Calculations on the point defect Pd_Mn in Heusler Co2MnGa in Fm-3m (1 of 8 replaced) with LDA (remark: doubtful: it includes the strain energy of another functional's geometry) yield a substitution energy of 0.64 eV. Calculations on Au2AgZn in R-3m with r²SCAN yield a volume of 16.7 Å³ per atom. Calculations on the point defect Y_Sr in SrAg4Zn in P3m1 (1 of 9 replaced) with HSE yield a density of states within about 0.4 eV of the Fermi level of 0.350 states/eV per atom. With r²SCAN, we obtain for a BaIrCu(100) slab in C2/m (21.2 Å thick) a density of states within about 0.2 eV of the Fermi level of 0.337 states/eV per atom. Calculations on F substituting for O in SrHOBr in C2/m (1 in 8) with GGA-PBEsol yield a substitution energy of 2.55 eV. Calculations on the point defect Bi_Sn in CdSnO3 in P2_1/m (1 of 6 replaced) with HSE yield a computed gap between filled and empty levels of 0.249 eV, a net spin moment of the cell of 1 μB and a largest spin moment on one atom of 0.170 μB. Calculations on a SrAuCuGe2(100) slab in I-4m2 (8.7 Å thick) with LDA yield a work function of 3.90 eV. With HSE03, we obtain for a neutral Zn vacancy in SrMg4Zn in Pmma (48-atom cell) a density of states within about 0.4 eV of the Fermi level of 0.440 states/eV per atom. With PET-OMat-S (machine-learned potential), we obtain for CaPd2PAs in I4mm a volume of 18.2 Å³ per atom. Calculations on the point defect Pb_Al (site 2 of 3) in InAl3B2As6 in P1 (1 of 6 replaced) with GGA-PBEsol yield a substitution energy of 2.01 eV. With HSE, we obtain for a (11-20) film of TiVC2 (about 7 Å thick (on the ordered crystal's own axes), with Ta for the outermost V) a density of states within about 0.2 eV of the Fermi level of 0.284 states/eV per atom. With GW (G0W0 from PBEsol), we obtain for a thin (110)-oriented layer of MgF2 (around 10 Å in thickness) (remark: doubtful) a computed smallest direct gap of 10.80 eV. Calculations on an InAl4P3Sb2(11-20) slab in R3m (8.2 Å thick) with sX-LDA yield an electron affinity of 4.25 eV. Calculations on a La3In2Ga2(010) slab in C2/m (6.2 Å thick) with GGA-PBEsol yield a computed band gap of 0.00 eV. Calculations on the point defect Va_Ni^× in LiZrNiIn in F-43m (supercell size: 32 atoms) with GW (G0W0 from PBEsol) yield a computed widest gap near the Fermi level of 0.610 eV and a computed gap between filled and empty levels of 0.610 eV. Calculations on Nb2AlMo in Fm-3m with PET-OMat-S (machine-learned potential) yield a volume of 17.0 Å³ per atom.